| Crystal | Space group | Functional | Result |
|---|---|---|---|
| RuPd₃O₈ | R-3m, #166 | DFT (r2SCAN) | formation energy -0.54 eV per atom |
| SnAl₄Ga₂LiAs₇ | R3m, #160 | hybrid DFT (HSE06) | theoretical band gap 1.62 eV |